Simulation summary

compound  symmetry  system  method  remark  result  observed
PtB  Cmcm  in the NiB lattice  HSE06  -  average DOS within approximately ±0.2 eV of the Fermi level 0.137 states/eV per atom  -
MgCoMn2B  P4/mmm  -  PBEsol+DMFT  -  largest screened d-shell local moment in the paramagnetic phase 3.086 Bohr magnetons; max. instantaneous d moment 3.320 Bohr magnetons  -
Sc4RuAg3  P4/mmm  -  revTPSS  -  average DOS within approximately ±0.2 eV of the Fermi level 0.762 states/eV per atom  -
TaRhCo2  P4/mmm  under biaxial strain of -3% in the (100) plane, other dimensions fixed  revTPSS  -  average DOS within approximately ±0.2 eV of the Fermi level 0.692 states/eV per atom; average vF 3.490 10⁵ m/s  -
NbRu5Al4  P4/mmm  -  r2SCAN+SOC  -  average DOS within approximately ±0.2 eV of the Fermi level 0.569 states/eV per atom  -
URhAl  P-62m  +1.5% uniaxial strain parallel to [0001]  HISS  -  average DOS within approximately ±0.2 eV of the Fermi level 0.433 states/eV per atom; degree of spin polarisation around EF 7.25 %; highest spin magnetic moment among all atomic sites 1.978 Bohr magnetons  unstrained URhAl (ZrNiAl type, P-62m): ordered moment 0.94 μB (for U, polarized neutron diffraction)
Ti3SnO  Pm-3m  -  HSE06  -  average DOS within approximately ±0.2 eV of the Fermi level 0.464 states/eV per atom; degree of spin polarisation around EF 1.68 %; highest spin magnetic moment among all atomic sites 0.874 Bohr magnetons  -
Co2Rh3NiAl6  Pm  -  PET-OMat-S (machine-learned potential)  -  E_f -0.8 eV atom⁻¹  -
Ne  P63/mmc  -  r2SCAN+D3(BJ)  doubtful: two programs disagree under rVV10  harmonic mean of the directional hole effective masses 5.919 m0  -
Fe3B  I-42m  under biaxial strain of -3.6% in the (100) plane, other dimensions fixed  PBEsol+DMFT  -  calculated energy gap 0.0 eV  -
Zr6RuRh  I4/mmm  -  PBEsol  -  elastic stiffness coefficient c33 168.7 GPa; elastic stiffness coefficient c44 63.29 GPa; ν_VRH 0.327; vL (polycrystal) 4.920 km s⁻¹; vt (polycrystal) 2.493 km s⁻¹; θD^el 309.4 K  -
BaHTeI  P63mc  -  DD-PBE0  -  calculated energy gap 3.9 eV  -
Cu2Ga2S3Te  C2  -  MACE-MPA-0 (machine-learned potential)  -  Voigt–Reuss–Hill shear modulus 25.81 GPa; VRH Young's modulus 67.89 GPa; ν_VRH 0.315; vL (polycrystal) 4.474 km s⁻¹; vt (polycrystal) 2.324 km s⁻¹; θD^el 279.4 K  -
Pt4Fe4Ga  I4/mmm  -  PBEsol  -  E_f -0.2 eV atom⁻¹  -
MnFe4PdPt2  Pmmm  -  r2SCAN  -  calculated energy gap 0.0 eV  -
MnAl2B2  P4/mbm  -  SevenNet-0 (machine-learned potential)  -  Voigt–Reuss–Hill shear modulus 73.86 GPa; VRH Young's modulus 197.5 GPa; elastic stiffness coefficient c11 352.4 GPa; elastic stiffness coefficient c12 201.7 GPa; elastic stiffness coefficient c13 105.1 GPa; elastic stiffness coefficient c33 312.4 GPa  -